DFT results

[rev-vdW-DF2] MoI3 (space group P63/mcm) (remark: has imaginary modes; open d shells are described poorly without a U): d_min(I-Mo) = 2.788 Å, d_min(Mo-Mo) = 3.237 Å